First-principles data

At the r²SCAN+rVV10 level, the band of the O-H stretch of hydrogen-bonded OH bonded to Si (the lower in wavenumber of 2 such; one mode per cell) at the reacting site after the step O-H* + HfCl4 → O-HfCl3* + HCl on α-quartz SiO2(10-10) with 7.6 vicinal silanols per nm² (1.3 nm² cell) (remark: the product may have lower forms) shows an average length of the stretching bonds of 0.979 Å, an axial component of the bond's Cartesian interatomic force constant of 41.5 eV/Å² and a d_HB(H···Cl) of 2.19 Å.

According to DFT-PBEsol, the band of the Si-H stretch of SiH bonded to three Si (4 modes per cell) beside the reacting site before the step GeCl4(g) → GeCl3* + Cl* (at two bonded surface atoms (bare Si and bare Si)) on otherwise H-covered Si(110) (1.3 nm² cell) (remark: not checked against measurements) has an integrated IR absorption intensity per cell, polarised along the surface normal of 31 km/mol.

At the r²SCAN ΔSCF level, a Mg substitutional on Zr complexed with a Cl substitutional on O in monoclinic ZrO2 in P21/c, monoclinic (charge +3, on the O site with 3 Zr at 2.05 to 2.16 Å, atom: Cl with 2 O at 1.64 to 1.65 Å, 1 Mg at 2.44 Å and 4 Zr at 2.82 to 3.16 Å, part of the defect) (remark: such values missed their lab check, which had only other elements) shows a Cl 2p BE shift referenced to the chlorine-on-oxygen defect with charge +1 of 4.42 eV, an initial-state contribution to the Cl 2p core-level shift relative to substitutional Cl on the O site in charge state +1 of 4.89 eV and a final-state contribution to the Cl 2p core-level shift relative to Cl on the O site in charge state +1 of -0.47 eV.

At the DD-r²SCAN level, a W substitutional on Hf complexed with a Lu substitutional on Hf in baddeleyite-type HfO2 (most stable configuration of each charge state) (remark: not checked against measurements) shows a lowest principal elastic dipole moment at charge +1 and E_F = E_v (positive sign: defect expands the lattice) of -4.0 eV, a P_2 (principal elastic dipole components ordered P_1 ≤ P_2 ≤ P_3, positive = expansive), q = +1, E_F = E_VBM of -1.4 eV and a P_1 in the +1 charge state for E_F = E_v (elastic dipole principal values ordered P_1 ≥ P_2 ≥ P_3, positive for dilatation of the crystal) of 1.2 eV.

At the rev-vdW-DF2 level, SiH3Cl adsorbed on Si-terminated CoSi2(111) precovered with 9.9 Cl per nm² (1.12 nm² cell) (remark: the surface itself rearranges; the layer has a lower arrangement that the search missed; may include a further rebuilding of the surface) shows a Bader charge on the adsorbate (net) of 0.01 e, an adsorption-induced work function change of 0.00 eV and an ω_max of the adsorbate (harmonic) of 2195 cm⁻¹.

At the PBEsol on rescaled r²SCAN geometries level, the Mn-F pair (Mn on Cu's site and interstitial F) in CuAl2 intermetallic in I4/mcm, tetragonal (theta-phase crystal structure, 96 atomic sites per supercell) (remark: not checked against measurements; the functionals find different magnetic states) shows a binding energy of the lowest-energy configuration found (positive = attractive) of 0.002 eV.

At the transition-state theory on r²SCAN+rVV10 level, the reaction O2 → O* + O* (dissociative adsorption) on bare Pt(111) (1.07 nm² cell) (remark: this method missed its lab check on barriers; its electronic state is in doubt) shows a log10 of the rate constant in s⁻¹ from the adsorbed state at 400 °C of 9.9.

At the HSE06 ΔSCF on r²SCAN+rVV10 geometries level, a C atom (bonded to H, O and 2 C) of intact adsorbed AlMe2(OiPr) on β-Si3N4(0001) with 6.0 F and 6.0 NH per nm² (coverage 0.67 per nm²) (remark: not checked against measurements; at best metastable, as a reacted form is lower) shows a C 1s XPS chemical shift vs. C bonded to H, O and 2 C in gaseous dimethylaluminium isopropoxide of -0.88 eV.

At the r²SCAN+rVV10 level, the etch step HF(g) → F (on 3 Ni) + H (on 3 Ni) (HF breaking its H-F bond) on clean Ni(111) (simulation cell with a 0.83 nm² cross-section parallel to the surface) shows a fluorine-hydrogen distance in the transition-state geometry, for the bond that breaks of 1.34 Å and a lower bound on the imaginary frequency of the transition state of 998 cm⁻¹.

At the DFT-HSE06 level, a La substitutional on Al complexed with a Hf substitutional on Al in alpha-Al2O3 (spin-1/2 center with charge 0 and roughly C3 symmetry) shows a total spin-up minus spin-down population of the Al atoms of 0.02 electrons, a total spin-up minus spin-down population of the Hf atoms of 0.53 electrons, a total spin-up minus spin-down population of the La atoms of 0.14 electrons and a total spin-up minus spin-down population of the O atoms of 0.30 electrons.

At the ωB97X-D3(BJ) level, the transition state of the gas-phase silylation GeH4 + SiHCl3 → GeH3SiCl3 + H2 (singlet path) shows a d(H–H) of the forming bond of 1.16 Å and a Mayer bond order (MBO) of the H–H bond being formed of 0.26.

At the DFT-r2SCAN level, the Si-F pair (Si on Mo's site and F off-centre on a vacant Mo site) in Mo in Im-3m (108-site supercell, 4.64 Å apart, on lattice sites 4.46 Å apart, sharing 1 host neighbour, F beside 5 Mo) shows a V_rel(pair) − ΣV_rel(isolated defects) of -0.3 Å³, a maximum host-atom displacement of 0.07 Å, a Bader charge on Si of -0.52 e, a minimum Si-Mo distance of 2.70 Å, a distance of the silicon atom from its nominal lattice position of 0.01 Å and a Bader charge on F of -0.79 e.

At the DFT-HSE06 level, Mg on Si's site next to O on C's site in 4H-SiC in P63mc (4H polytype, charge -1, spin 1/2, on the hexagonal site of C and the quasi-cubic site of Si, about Cs symmetry, nucleus: Mg with 1 O at 2.05 Å and 3 C at 2.07 to 2.10 Å, part of the defect, 3.42 Å from the atom with the most spin) (remark: the isotropic part lacks core polarization) shows a ²⁵Mg isotropic hyperfine coupling constant of -0.80 MHz and a b(²⁵Mg) = (A∥ − a)/2 of -0.09 MHz.

According to PBEsol at r²SCAN's lattice, P on the In site complexed with P on the In site in zinc-blende InP (charge -2, C1 symmetry, local vibrational mode: the 2nd highest of 10 found about its light atoms) (remark: further local modes may be missing) has a vibrational wavenumber in the harmonic approximation using a cell with 64 sites and a single k point of 446 cm⁻¹.

At the DFT-PBEsol level, AlN with dual cation substitution by Li (2.08%) and Si (4.17%) in the layered-hexagonal (h-BN-type) phase, layers held planar (unstressed, disorder represented by a single Al45Si2LiN48 quasirandom cell) (remark: not checked against measurements) shows a cell parameter a of 3.296 Å and a lattice constant c of 4.139 Å.

According to HSE06 ΔSCF on r²SCAN geometries, an O atom (neighbours Zn at 1.95 Å (which has 4 O), In at 2.10 Å (6 O), In at 2.12 Å (6 O), Zn at 2.34 Å (5 O)) in In-Zn-O in the amorphous phase (In:Zn at. ratio 1:1) (defect-free, melt-quenched sample 5) (remark: not checked against measurements; a learned potential made the glass) has an O 1s core-level binding energy shift relative to the O average in the defect-free film of -0.08 eV.